formula & system & theory & remark & N$_{gauche}$ in the tails [per cell] & ⟨N$_{bonds}$⟩ (molecule–surface) [per molecule] & mean O_ads–La_surf bond length [Å] \\
\hline
adsorbate-free hexagonal-phase La$_2$O$_3$(0001) & ordered monolayer of the carboxylic acid C19H38O2 (R-COOH → RCOO* + H*, R = octadecyl, H* on a surface anion), 2.99 molecules/nm², 2 per cell & rev-vdW-DF2 & includes a rearrangement of the surface & 0 & 4 & 2.79 \\